At the PBEsol level, the orthorhombic Ag<sub>2</sub>SnTe<sub>3</sub>(100) surface (space group Cmc2<sub>1</sub>) (slab thickness = 6.7 Å) shows a calculated bandgap of 0.7 eV. Experiment gives bulk Ag2SnTe3 (phase not stated) a band gap of 0.08 eV (thermal gap, transport).
At the HISS level, the cubic Bi<sub>5</sub>Se<sub>8</sub>(001) surface (space group F-43m) (slab thickness = 11.9 Å) shows a work function of 5.5 eV.
According to PBEsol, a neutral selenium vacancy defect in tetragonal RbMnSe<sub>2</sub> (space group I-4m2) (36-atom supercell) has an average outward displacement of the defect's nearest neighbors of 1.196 angstrom and a maximum host-atom displacement Δr<sub>max</sub> of 1.222 angstrom.
At the r2SCAN+rVV10 level, monoclinic CoCu<sub>3</sub>Ni (space group Cm) shows a DOS near E<sub>F</sub> (about ±0.4 eV) of 0.611 states/eV per atom, a spin polarization near the Fermi level of -48.75 % and a maximum local spin moment of 1.933 μ_B.
According to LDA, hexagonal LaHBr<sub>2</sub> (space group P6<sub>3</sub>/mmc) (remark: doubtful: it includes the strain energy of another functional's geometry) has a ΔE<sub>f</sub> of -1.9 eV/atom.
At the r2SCAN+D4 level, the monoclinic La<sub>2</sub>AlSi(100) surface (space group P2<sub>1</sub>/m) (slab thickness = 17.5 Å) shows a work function of 3.5 eV.
According to r2SCAN, the orthorhombic KSr<sub>2</sub>RuO<sub>5</sub>(010) surface (space group Immm) (slab thickness = 6.1 Å) (remark: not the ground state) has a maximum local spin moment of 1.600 μ_B.
According to N12-SX, a sheet of Ag2WSe4 has an electron affinity (EA) of 3.5 eV.
According to HSE06, the tetragonal MgLaSn(100) surface (space group I4/mmm) (slab thickness = 9.1 Å) (remark: doubtful: it includes the strain energy of another functional's geometry) has a surface formation energy of 1.1 J/m².
At the HSE06 level, substitutional oxygen on the carbon site (site 1 of 2) in trigonal Nb<sub>4</sub>WC<sub>2</sub>N<sub>3</sub> (space group P3m1) (sublattice concentration 1/8) shows a ΔE<sub>sub</sub> of -3.9 eV.
According to r2SCAN, the (110) surface of HfPd2Cu (space group P4/mmm) (9.4 Å film) has a work function of 4.3 eV.
At the r2SCAN level, the tetragonal Ti<sub>4</sub>VPd<sub>3</sub>(110) surface (space group P4/mmm) (slab thickness = 4.1 Å) shows a calculated bandgap of 0.0 eV.
At the r2SCAN+SOC level, the orthorhombic Ti<sub>2</sub>NbMo<sub>3</sub>(010) surface (space group Amm2) (slab thickness = 6.5 Å) shows a work function of 4.5 eV.
According to BEEF-vdW, the cubic CsVCl<sub>6</sub>(110) surface (space group F-43m) (slab thickness = 17.7 Å) has a calculated bandgap of 0.9 eV.
At the HSE06+BSE level, pseudobrookite Sc<sub>2</sub>TiO<sub>5</sub> shows an E<sub>b</sub>^exc of the direct-exciton ground state of 0.903 eV, an energy of the first bright exciton of 4.104 eV and a refractive index at λ = 589 nm from the Bethe–Salpeter equation of 2.189.
According to v2-sregTM, an atomically thin sheet of orthorhombic TaTe<sub>5</sub> (space group Cmcm) (2-layer) (remark: doubtful) has a work function of 4.2 eV.